Calculated properties

NaMg2As2 (R-3m)
functional: r2SCAN+rVV10
formation energy per atom: -0.5 eV/atom

WMoS4 (P-3m1)
functional: optB86b-vdW
formation energy per atom: -1.0 eV/atom

Ni3Cu3Sb2 (Pmm2)
functional: PBEsol
formation energy per atom: -0.1 eV/atom

trigonal WTaSe3Te (P3m1)
functional: PBE+D3(BJ)
formation energy per atom: -0.5 eV/atom

K2SnO2 (Immm)
functional: AM05
formation energy per atom: -1.1 eV/atom

hexagonal Ba2Li2CS (P-6m2)
functional: r2SCAN
formation energy per atom: -0.5 eV/atom

ZrW5N6 (P-31m)
functional: PET-OMat-S (machine-learned potential)
formation energy per atom: -0.5 eV/atom

monoclinic PdNiGeSi (P21/m)
functional: PBE
remark: doubtful: it includes the strain energy of another functional's geometry
formation energy per atom: -0.4 eV/atom